PBEsol on HSE06 geometries gives substitutional Tc on the Al site in corundum (Al$_2$O$_3$) (charge +2, spin 1, about C1 symmetry, nucleus: Al with 6 O at 1.79 to 2.12 Å, 2.88 Å from the atom with the most spin) a ²⁷Al nuclear quadrupole coupling constant (NQCC) of -3.68 MHz and a net unpaired spin inside the atomic Voronoi polyhedron of 0.005 electrons. r2SCAN on HSE06 geometries gives substitutional Be on the Al site next to substitutional S on the N site in w-AlN (charge +1, spin 1/2, about Cs symmetry, nucleus: Al with 4 N at 1.89 to 1.90 Å, 2.85 Å from the atom with the most spin) a ²⁷Al nuclear quadrupole coupling constant (NQCC) of 1.37 MHz and a net unpaired spin inside the atomic Voronoi polyhedron of -0.003 electrons.